Calculated properties

compound  system  functional  remark  result
diffusion of Cl along the Σ9 (221)[1$\bar{1}$0] symmetric tilt grain boundary of fcc Cu  -  PBEsol  the same calculation in r2SCAN missed its lab check  migration energy of the Cl–vacancy pair on Cu sites along [1$\bar{1}$0] 0.57 eV; migration energy of the Cl–vacancy pair on Cu sites along [11$\bar{4}$] 0.78 eV; migration energy of the Cl interstitial or interstitialcy along [11$\bar{4}$] 0.65 eV
zinc blende AlN with B on 16.7% of the cation sites and Gd on 16.7% of the cation sites  stress-free, one quasi-random Al32B8Gd8N48 cell  HSE06 on r2SCAN+rVV10 geometries  not checked against measurements; 4f levels left out  valence-band-edge shift from the wurtzite phase, referenced to the anions 0.13 eV; CBM offset from the wurtzite phase with alignment at the anions -0.33 eV
reaction Ir(EtCp)(CO)2* → Ir(EtCp)(CO)* + CO* on Ir(111) precovered with 1.9 (EtCp) per nm²  1.61 nm² cell  r2SCAN+rVV10//rev-vdW-DF2  the same calculation in rev-vdW-DF2 missed its lab check on clean surfaces' barriers; it binds differently on the clean surface  E$_{TS}$(covered) − E$_{TS}$(clean), both relative to the gas phase 0.85 eV
amorphous In-Zn oxide (In:Zn = 2:1)  H atom (neighbours In at 1.83 Å (which has 5 O), In at 2.08 Å (5 O), In at 2.37 Å (6 O); nearest O at 2.42 and 2.46 Å) at interstitial H (charge -1; as H on metal; nearest metals In at 1.8 Å, In at 2.1 Å, In at 2.4 Å, Zn at 3.0 Å and Zn at 3.1 Å)  HSE06 on r2SCAN geometries  such values missed their lab check, which had only other elements; a learned potential made the glass; usually not the lowest form at this charge  ²H NMR quadrupolar coupling parameter C_Q 0.040 MHz; EFG asymmetry parameter η 0.46